Simulation summary

1. MoCo3B2 (P6/mmm, no. 191): r2SCAN meta-GGA net moment 0.00 μB/atom
2. BaZnAs (I-4m2, no. 119): r2SCAN meta-GGA volume 28.0 Å³/atom
3. LiAlTe2 (R3m, no. 160): r2SCAN+D3 net moment 0.00 μB/atom
4. MnCoSb (P4/nmm, no. 129): r2SCAN meta-GGA net moment 1.69 μB/atom; vs experiment: MnCoSb (Fm-3m superstructure of C1b): saturation moment per atom = 1.27 μB (stoichiometric bulk sample)